- fluorinated m-HfO₂(001) with 7.6 bridging F/nm², O atom (bonded to Ru; one of 3 alike) of intact adsorbed RuO4, coverage = 0.95/nm2: HSE06 ΔSCF on r2SCAN+rVV10 geometries (remark: its lab check passed, but had no case like this; one of several forms of this termination; the surface is metastable, as it has a lower form; less sure, as electrons probably drifted into a level that the hole pulls down) binding energy E_b of the oxygen 1s level with respect to the vacuum level of the surface without adsorbates (calibrated to one measured line) 538.46 eV, O 1s BE shift from the substrate signal 1.98 eV
- (101) surface of α-cristobalite SiO₂ with a single-silanol density of 4.9 nm⁻², O atom (in C2H6ClO3Si; bonded to O and Si) of the adsorbed product of the step O-SiMe2Cl* + O3 → O-SiMeCl(OOOMe)* (earlier: SiMe2Cl2 binds at O-H and loses Cl as HCl), coverage = 0.61/nm2: PBEsol ΔSCF on r2SCAN+rVV10 geometries (remark: its lab check passed, but had no case like this; the product may have lower forms; less sure, as electrons probably drifted into a level that the hole pulls down) binding energy E_b of the oxygen 1s level with respect to the vacuum level of the surface without adsorbates (calibrated to one measured line) 538.76 eV, O 1s BE shift from the substrate signal 0.82 eV
- hydroxylated hexagonal La₂O₃(0001) (10.0 OH/nm²), surface O atom (bonded to 2 H and 2 La; donating an H bond to F, donating an H bond to O; 0.2 Å above the adsorbate-free surface's top heavy atom) beside intact adsorbed MoF6, coverage = 0.83/nm2: PBEsol ΔSCF on r2SCAN+rVV10 geometries (remark: its lab check passed, but had no case like this; one of several forms of this termination; the surface is metastable, as it has a lower form; a bond of the surface opens; a little less sure, as it converged slowly) binding energy E_b of the oxygen 1s level with respect to the vacuum level of the surface without adsorbates (calibrated to one measured line) 536.32 eV
- hydroxyl-covered monoclinic ZrO₂(1̄11) with a bridging OH density of 4.5 × 10¹⁴ cm⁻², surface O atom (bonded to Zr, and to Ti of the adsorbate; 0.8 Å above the adsorbate-free surface's top heavy atom) beside the adsorbed product of the step O-H* + TiCl4 → O-TiCl3* + HCl, coverage = 0.75/nm2: PBEsol ΔSCF on r2SCAN+rVV10 geometries (remark: its lab check passed, but had no case like this; the product may have lower forms) binding energy E_b of the oxygen 1s level with respect to the vacuum level of the surface without adsorbates (calibrated to one measured line) 535.02 eV, O 1s BE shift from the substrate signal 0.19 eV